Computed values

Q: What does r2SCAN+U give for BaYCuFeO5 (space group #99) (at 600 K)?
A: The lattice thermal conductivity within one 100 nm grain (a) is 2.8 W/(m K), the lattice thermal conductivity within one 100 nm grain (b) is 2.8 W/(m K) and the lattice thermal conductivity within one 100 nm grain (c) is 1.1 W/(m K).

Q: What does r2SCAN give for AgMg2WO6 (space group #1) (at 600 K)?
A: The lattice thermal conductivity within one 100 nm grain (a) is 2.0 W/(m K), the lattice thermal conductivity within one 100 nm grain (b) is 1.7 W/(m K) and the lattice thermal conductivity within one 100 nm grain (c) is 1.9 W/(m K).

Q: What does r2SCAN+U+rVV10 give for Cs3W2Cl9 (space group #194) (at 300 K)?
A: The lattice thermal conductivity within one 100 nm grain (a) is 0.50 W/(m K), the lattice thermal conductivity within one 100 nm grain (b) is 0.50 W/(m K) and the lattice thermal conductivity within one 100 nm grain (c) is 0.47 W/(m K).

Q: What does r2SCAN+rVV10 give for FeIn2TeSe3 (space group #1) (at 300 K)?
A: The lattice thermal conductivity within one 100 nm grain (a) is 1.8 W/(m K), the lattice thermal conductivity within one 100 nm grain (b) is 1.9 W/(m K) and the lattice thermal conductivity within one 100 nm grain (c) is 2.2 W/(m K).

Q: What does r2SCAN+U give for Sr2FeAl3O8 (space group #4) (at 600 K)?
A: The lattice thermal conductivity within one 100 nm grain (a) is 1.4 W/(m K), the lattice thermal conductivity within one 100 nm grain (b) is 1.3 W/(m K) and the lattice thermal conductivity within one 100 nm grain (c) is 1.4 W/(m K).

Q: What does r2SCAN give for LaLuO3 (space group #148) (at 600 K)?
A: The lattice thermal conductivity within one 100 nm grain (a) is 2.6 W/(m K), the lattice thermal conductivity within one 100 nm grain (b) is 2.6 W/(m K) and the lattice thermal conductivity within one 100 nm grain (c) is 2.1 W/(m K).

Q: What does r2SCAN give for Mg2Cr3VS8 (space group R-3m) (at 600 K)?
A: The lattice thermal conductivity within one 100 nm grain (a) is 2.4 W/(m K), the lattice thermal conductivity within one 100 nm grain (b) is 2.4 W/(m K) and the lattice thermal conductivity within one 100 nm grain (c) is 1.9 W/(m K).

Q: What does r2SCAN+U give for MgFeCrO4 (space group #91) (at 300 K)?
A: The lattice thermal conductivity within one 100 nm grain (a) is 9.9 W/(m K), the lattice thermal conductivity within one 100 nm grain (b) is 9.9 W/(m K) and the lattice thermal conductivity within one 100 nm grain (c) is 11 W/(m K).

Task: estimate the r2SCAN+rVV10 result for Tl2MnGeTe4 (space group #121) (at 300 K).
Answer: lattice thermal conductivity within one 100 nm grain (a) 0.21 W/(m K), lattice thermal conductivity within one 100 nm grain (b) 0.21 W/(m K) and lattice thermal conductivity within one 100 nm grain (c) 0.56 W/(m K)

Task: estimate the r2SCAN+rVV10 result for BaSrAg2P2 (space group #164) (at 600 K).
Answer: lattice thermal conductivity within one 100 nm grain (a) 1.7 W/(m K), lattice thermal conductivity within one 100 nm grain (b) 1.7 W/(m K) and lattice thermal conductivity within one 100 nm grain (c) 1.1 W/(m K)

Q: What does r2SCAN+rVV10 give for Ga2TeS4 (space group #87) (at 600 K)?
A: The lattice thermal conductivity within one 100 nm grain (a) is 2.0 W/(m K), the lattice thermal conductivity within one 100 nm grain (b) is 2.0 W/(m K) and the lattice thermal conductivity within one 100 nm grain (c) is 2.5 W/(m K).

Q: What does r2SCAN give for InHfTaO6 (space group #163) (at 600 K)?
A: The lattice thermal conductivity within one 100 nm grain (a) is 3.1 W/(m K), the lattice thermal conductivity within one 100 nm grain (b) is 3.1 W/(m K) and the lattice thermal conductivity within one 100 nm grain (c) is 2.4 W/(m K).

Q: What does r2SCAN+rVV10 give for 2H-CrSe2 (at 300 K)?
A: The lattice thermal conductivity within one 100 nm grain (a) is 18 W/(m K), the lattice thermal conductivity within one 100 nm grain (b) is 18 W/(m K) and the lattice thermal conductivity within one 100 nm grain (c) is 1.2 W/(m K).

Task: estimate the r2SCAN+U result for Mg2FeTaO6 (space group R3) (at 600 K).
Answer: lattice thermal conductivity within one 100 nm grain (a) 2.9 W/(m K), lattice thermal conductivity within one 100 nm grain (b) 2.9 W/(m K) and lattice thermal conductivity within one 100 nm grain (c) 2.7 W/(m K)

Task: estimate the r2SCAN result for YZnPO (space group #166) (at 300 K).
Answer: lattice thermal conductivity within one 100 nm grain (a) 5.7 W/(m K), lattice thermal conductivity within one 100 nm grain (b) 5.7 W/(m K) and lattice thermal conductivity within one 100 nm grain (c) 3.1 W/(m K)

Q: What does r2SCAN give for CaCuGeO4·H2O (space group P21/c) (at 600 K)?
A: The lattice thermal conductivity within one 100 nm grain (a) is 2.3 W/(m K), the lattice thermal conductivity within one 100 nm grain (b) is 2.3 W/(m K) and the lattice thermal conductivity within one 100 nm grain (c) is 2.4 W/(m K).